Simulation summary

DFT (r2SCAN) run on Ta2Nb3V2N7 (P3m1), Cl substituting for N (site 4 of 7), 14.3% Cl (remark: doubtful) finished: total magnetic moment per cell = 0.160 μB, highest spin magnetic moment among all atomic sites = 0.224 μB
TASK run on rhombohedral NaScPb2O6 (R3, rhombohedral), point defect In_Pb (site 1 of 2), 1 in 6 finished: total magnetic moment per cell = 1 μB, highest spin magnetic moment among all atomic sites = 0.285 μB
DFT (PBEsol) run on hexagonal SrTa4O11 (P6322, hexagonal), point defect Mo_Ta (site 2 of 2), 1 in 8 finished: total magnetic moment per cell = 1 μB, highest spin magnetic moment among all atomic sites = 0.561 μB
DFT (r2SCAN) run on Pb2CoWO6 (C2/m), Nb substituting for W, 1 in 4 (remark: not the ground state) finished: total magnetic moment per cell = 13 μB, highest spin magnetic moment among all atomic sites = 2.780 μB
r2SCAN+D3(BJ) run on hexagonal La2Se2HF (P-6m2, hexagonal), neutral point defect V_La (next to 3 F), 24-atom cell (remark: doubtful: the moment doesn't fit the electron count, so bands are partly filled on this k-mesh) finished: total magnetic moment per cell = 0.724 μB, highest spin magnetic moment among all atomic sites = 0.090 μB
DFT (PBEsol) run on tetragonal PtS (P42/m, tetragonal), point defect Ir_Pt (site 1 of 3), 1 in 16 (remark: doubtful: the moment doesn't fit the electron count, so bands are partly filled on this k-mesh) finished: total magnetic moment per cell = 0.662 μB, highest spin magnetic moment among all atomic sites = 0.281 μB
DFT (PBEsol) run on tetragonal K2FeGeTe4 (I-42m, tetragonal), point defect Sb_Fe, 1 in 4 finished: total magnetic moment per cell = 11 μB, highest spin magnetic moment among all atomic sites = 3.221 μB
r2SCAN+rVV10 run on cubic Cs2InCrBr6 (Fm-3m, cubic), neutral point defect V_Br, 30-atom cell (remark: not the ground state) finished: total magnetic moment per cell = 10 μB, highest spin magnetic moment among all atomic sites = 3.668 μB